First-principles data

Q: What does r2SCAN meta-GGA give for Sc2NbCrC3 in Cmcm?
A: The minimum chromium–carbon bond distance d_min is 1.85 Å, the minimum niobium–carbon bond distance d_min is 2.10 Å and the minimum scandium–carbon bond distance d_min is 2.27 Å.

Task: estimate the r2SCAN+U result for GaVF3 in Pm-3m.
Answer: m*_DOS (electrons) 1.2 m_e, effective conduction band density of states (300 K) 3.2e+19 per cm³, separation between the lowest conduction band and the next one of the same spin 1.08 eV, hole effective mass 27 m_e, hole DOS mass mdh 48 m_e and effective density of states for holes at room temperature 8.2e+21 per cm³